Computed values

When Ca6TeI10 (space group P-1) is calculated with r2SCAN+rVV10, the ρ_calc is 4.01 g/cm^3 and the cohesive energy is 3.59 eV atom⁻¹.
When Cu3ScSe3 (trigonal, Cu2Gd2/3Se2 type) is measured, the density is 6.34 g/cm³ (X-ray). When Cu3ScSe3 (space group C2/m) (no spin) is calculated with DFT-r2SCAN, the ρ_calc is 5.97 g/cm^3 and the cohesive energy is 4.09 eV atom⁻¹.
We ran DFT-r2SCAN on La5Sb3As (space group P63/mcm) and found that its ρ_calc is 6.66 g/cm^3, its decomposition energy ΔE_d (compound minus competing phases) is 36 meV per atom, its cohesive energy is 4.77 eV atom⁻¹ and its DOS(E_F) is 0.60 per eV per atom.
We ran DFT-r2SCAN on perovskite CaOsO3 and found that its ρ_calc is 8.05 g/cm^3, its decomposition energy ΔE_d (compound minus competing phases) is 83 meV per atom, its cohesive energy is 5.71 eV atom⁻¹ and its DOS(E_F) is 0.30 per eV per atom.
When ThMnCo4 (space group P63/mmc) is calculated with DFT-r2SCAN, the ρ_calc is 9.84 g/cm^3, the cohesive energy is 4.77 eV atom⁻¹ and the DOS(E_F) is 0.72 per eV per atom.
We ran DFT-r2SCAN on La2IrPtAs2 (space group P-3m1) and found that its ρ_calc is 10.07 g/cm^3, its decomposition energy ΔE_d (compound minus competing phases) is 49 meV per atom, its cohesive energy is 5.70 eV atom⁻¹ and its DOS(E_F) is 0.66 per eV per atom.
We ran DFT-r2SCAN on Mg2TaN3 (space group C2/m) and found that its ρ_calc is 7.23 g/cm^3, its decomposition energy ΔE_d (compound minus competing phases) is -205 meV per atom and its cohesive energy is 5.61 eV atom⁻¹.
When KCoIO6 (space group C2/c) is calculated with r2SCAN+U, the ρ_calc is 4.10 g/cm^3 and the decomposition energy ΔE_d (compound minus competing phases) is 18 meV per atom.
We ran r2SCAN+U on Ba2La2Co4O11 (space group Cmmm) and found that its ρ_calc is 6.58 g/cm^3, its decomposition energy ΔE_d (compound minus competing phases) is 38 meV per atom and its DOS(E_F) is 0.14 per eV per atom.
When Ta3WSe4S4 (space group R3m) is calculated with r2SCAN+rVV10, the ρ_calc is 7.87 g/cm^3, the decomposition energy ΔE_d (compound minus competing phases) is 17 meV per atom, the cohesive energy is 5.69 eV atom⁻¹ and the DOS(E_F) is 0.52 per eV per atom.
When HfWCo (space group Imma) is calculated with DFT-r2SCAN, the ρ_calc is 14.60 g/cm^3, the decomposition energy ΔE_d (compound minus competing phases) is 192 meV per atom, the cohesive energy is 6.43 eV atom⁻¹ and the DOS(E_F) is 1.05 per eV per atom.
When La2Ir5PbB2 (space group P4/mbm) is calculated with DFT-r2SCAN, the ρ_calc is 14.75 g/cm^3, the decomposition energy ΔE_d (compound minus competing phases) is 217 meV per atom, the cohesive energy is 6.35 eV atom⁻¹ and the DOS(E_F) is 0.28 per eV per atom.
When Ca2Pd2In (space group C2/c) is calculated with DFT-r2SCAN, the ρ_calc is 5.91 g/cm^3, the decomposition energy ΔE_d (compound minus competing phases) is -42 meV per atom, the cohesive energy is 3.72 eV atom⁻¹ and the DOS(E_F) is 0.28 per eV per atom.
We ran DFT-PBE on Sc5NiSi4 (space group C2/c) and found that its ρ_calc is 3.63 g/cm^3, its decomposition energy ΔE_d (compound minus competing phases) is 67 meV per atom, its cohesive energy is 5.12 eV atom⁻¹ and its DOS(E_F) is 0.79 per eV per atom.
When U5CN3 (space group R3m) is calculated with DFT-r2SCAN, the ρ_calc is 14.71 g/cm^3, the cohesive energy is 6.44 eV atom⁻¹ and the DOS(E_F) is 1.08 per eV per atom.
We ran DFT-r2SCAN on CoNi5 (space group C2/m) and found that its ρ_calc is 9.25 g/cm^3, its decomposition energy ΔE_d (compound minus competing phases) is 7 meV per atom, its cohesive energy is 4.67 eV atom⁻¹ and its DOS(E_F) is 0.88 per eV per atom.
When HfAuAl (space group P6_3mc) (NSP calculation) is calculated with DFT-r2SCAN, the ρ_calc is 12.13 g/cm^3, the cohesive energy is 5.08 eV atom⁻¹ and the DOS(E_F) is 0.22 per eV per atom.
As measured, Pd2Sn (Pnma) has a density of 11.08 g/cm³ (paolovite, calculated from cell, X-ray). We ran DFT-PBE on Pd2Sn (space group Pnma) and found that its ρ_calc is 10.62 g/cm^3, its decomposition energy ΔE_d (compound minus competing phases) is -8 meV per atom, its cohesive energy is 4.06 eV atom⁻¹ and its DOS(E_F) is 0.41 per eV per atom.
When Nb3Mo2N6 (space group P-6m2) is calculated with DFT-PBE, the ρ_calc is 8.02 g/cm^3, the decomposition energy ΔE_d (compound minus competing phases) is 61 meV per atom, the cohesive energy is 6.68 eV atom⁻¹ and the DOS(E_F) is 0.24 per eV per atom.
We ran r2SCAN+D4 on Hg3AlBr4 (space group P-1) and found that its ρ_calc is 6.17 g/cm^3 and its decomposition energy ΔE_d (compound minus competing phases) is 16 meV per atom.
When KOsF6 (space group R-3) is calculated with r2SCAN+rVV10, the ρ_calc is 5.11 g/cm^3, the decomposition energy ΔE_d (compound minus competing phases) is -148 meV per atom and the cohesive energy is 4.28 eV atom⁻¹.
We ran DFT-r2SCAN on AlRhO2 (space group R-3m) and found that its ρ_calc is 6.68 g/cm^3, its cohesive energy is 5.85 eV atom⁻¹ and its DOS(E_F) is 0.48 per eV per atom.
When BaAl2H8 (space group R-3m) is calculated with DFT-r2SCAN, the ρ_calc is 2.28 g/cm^3, the decomposition energy ΔE_d (compound minus competing phases) is 39 meV per atom and the cohesive energy is 2.81 eV atom⁻¹.
We ran DFT-PBE on Mn2Rh4AlSi (space group P4/mmm) and found that its ρ_calc is 8.83 g/cm^3, its decomposition energy ΔE_d (compound minus competing phases) is -23 meV per atom, its cohesive energy is 5.48 eV atom⁻¹ and its DOS(E_F) is 0.18 per eV per atom.
We ran DFT-r2SCAN on SrCaNp2O8 (space group C2/m) and found that its ρ_calc is 7.60 g/cm^3, its decomposition energy ΔE_d (compound minus competing phases) is 45 meV per atom and its cohesive energy is 6.16 eV atom⁻¹.
We ran DFT-r2SCAN on BaSb2O6 (space group P-31m) and found that its ρ_calc is 5.56 g/cm^3, its decomposition energy ΔE_d (compound minus competing phases) is -155 meV per atom and its cohesive energy is 4.76 eV atom⁻¹.
We ran DFT-r2SCAN on Na3BeH5 (space group I4/mcm) and found that its ρ_calc is 1.40 g/cm^3, its decomposition energy ΔE_d (compound minus competing phases) is 2 meV per atom and its cohesive energy is 2.38 eV atom⁻¹.
When Hf8B2As2Te5 (space group R-3m) is calculated with r2SCAN+rVV10, the ρ_calc is 10.28 g/cm^3, the decomposition energy ΔE_d (compound minus competing phases) is 60 meV per atom, the cohesive energy is 5.90 eV atom⁻¹ and the DOS(E_F) is 0.42 per eV per atom.
We ran r2SCAN+U+rVV10 on Cs3Hg2MnCl9 (space group R-3m) and found that its ρ_calc is 4.42 g/cm^3 and its decomposition energy ΔE_d (compound minus competing phases) is 13 meV per atom.
Measurements on KVO3 (orthorhombic, Pbcm) find a density of 2.848 g/cm³ (calculated from measured cell, X-ray density). We ran r2SCAN+rVV10 on KVO3 (space group Pma2) and found that its ρ_calc is 2.94 g/cm^3 and its cohesive energy is 5.41 eV atom⁻¹.
When C2N2S (space group Fmm2) is calculated with r2SCAN+D4, the ρ_calc is 1.39 g/cm^3 and the decomposition energy ΔE_d (compound minus competing phases) is 674 meV per atom.
We ran DFT-r2SCAN on ScPdSi (space group P-62m) and found that its ρ_calc is 6.08 g/cm^3, its decomposition energy ΔE_d (compound minus competing phases) is -23 meV per atom, its cohesive energy is 5.27 eV atom⁻¹ and its DOS(E_F) is 0.53 per eV per atom.